We ran HSE on BiSbTe3 (#10) and found that its calculated smallest direct gap is 0.47 eV and its calculated fundamental gap including spin–orbit effects is 0.16 eV.

We ran HSE on CdCu2GeSe3S (#8) and found that its calculated smallest direct gap is 1.02 eV and its calculated fundamental gap including spin–orbit effects is 0.97 eV.

We ran HSE on LiH5C3O4 (#14) and found that its calculated smallest direct gap is 6.90 eV.

When AlGa2AsSe3 (#8) is calculated with HSE, the calculated smallest direct gap is 1.78 eV and the calculated fundamental gap including spin–orbit effects is 1.60 eV.